Calculated properties

formula, space group, system, theory, remark, result
CdMoN2, P63mc, -, PBEsol, -, lowest Γ-point phonon frequency excluding acoustic modes (imaginary reported as negative) 33.93 cm^-1
cubic RhRuAl2, "Fm-3m, cubic", constrained to the RhCoAl2 lattice, r²SCAN+rVV10, -, DOS within ~0.2 eV of EF 0.235 states/eV per atom; ⟨vF⟩ 9.509 10⁵ m/s
orthorhombic Mg2SiTe2Se2, "Fmm2, orthorhombic", -, r²SCAN+D4, -, cell volume per atom 30.2 Å³ per atom
InGaSe2I2, Cm, -1.5% biaxial strain in the (010) plane, HSE06+D3(BJ), -, lowest Γ-point phonon frequency excluding acoustic modes (imaginary reported as negative) 32.06 cm^-1
monoclinic PbSn2ZnS4, "Cm, monoclinic", "biaxial ε∥ = -1.5%, (100) plane", HSEsol, -, theoretical bandgap energy 1.15 eV
monoclinic MoVC, "P21/m, monoclinic", -, HSE06, without LO-TO splitting, highest Γ-point phonon frequency 736 cm^-1
monoclinic ordered CdSiP0.5SbAs0.5, "C2, monoclinic", -, r²SCAN+SOC, -, ΔEf -0.08 eV/atom
Ra2YMoO6, Fm-3m, -1.5% biaxial strain in the (001) plane, r2SCAN, -, lowest Γ-point phonon frequency excluding acoustic modes (imaginary reported as negative) 89.78 cm^-1
cubic Pt7Au, "Fm-3m, cubic", -, EAM (force field), without LO-TO splitting, highest Γ-point phonon frequency 159 cm^-1
monoclinic Tl2PbI2Cl2, "Cm, monoclinic", -, MVS, -, harmonic average of the effective mass of holes over crystal directions 1.016 m_e
monoclinic ordered CdSiP0.5Sb0.5As, "C2, monoclinic", -, r²SCAN+SOC, -, ΔEf -0.15 eV/atom
tetragonal Ca2YGa3, "P4/mmm, tetragonal", -, HSE06, -, theoretical bandgap energy 0.00 eV
LiS8, P-1, at 4.5 GPa, HSE06+D3(BJ), -, lowest Γ-point phonon frequency excluding acoustic modes (imaginary reported as negative) -55.92 cm^-1
orthorhombic Pt4CuAgGa2, "Cmmm, orthorhombic", -, r²SCAN+D3(BJ)-ATM, -, cell volume per atom 14.5 Å³ per atom
Ga3Al3B2P8, R3m, -, PBEsol, -, theoretical bandgap energy 0.67 eV
monoclinic ordered AlP0.625Sb0.375, "Pm, monoclinic", "biaxial ε∥ = +1.5%, (010) plane", r2SCAN, -, lowest Γ-point phonon frequency excluding acoustic modes (imaginary reported as negative) 51.86 cm^-1
tetragonal ordered Hf0.5Zr0.5TaV2Ge2, "I4mm, tetragonal", -, vdW-DF2, -, DOS within ~0.4 eV of EF 0.493 states/eV per atom
orthorhombic CaMg2Se3, "Immm, orthorhombic", -, r2SCAN, -, cell volume per atom 22.4 Å³ per atom
tetragonal CaPdGeSi2, "I4mm, tetragonal", -, mBEEF, -, DOS within ~0.2 eV of EF 0.293 states/eV per atom
monoclinic NiPtCu8, "P2/m, monoclinic", -, r2SCAN, -, "ρ 10.72 g/cm3; mean nearest-neighbour (NN) spacing 2.515 angstrom; a 4.372 angstrom; cell parameter along the b axis 2.601 angstrom; c-axis length 10.46 angstrom; ∠(a, c) of the conventional cell 97.06 deg"
orthorhombic Ca2NiPtIn4, "Amm2, orthorhombic", -, PBEsol, -, cell volume per atom 21.5 Å³ per atom
TiNiSb, P63mc, -, r²SCAN+rVV10, -, DOS within ~0.2 eV of EF 0.619 states/eV per atom
Cd2Zn3S2Te3, R3m, -, PBEsol, without LO-TO splitting, highest Γ-point phonon frequency 311 cm^-1
tetragonal Mn2CoZn, "P4mm, tetragonal", "biaxial ε∥ = -1.5%, (100) plane", PBEsol, doubtful, cell volume per atom 11.3 Å³ per atom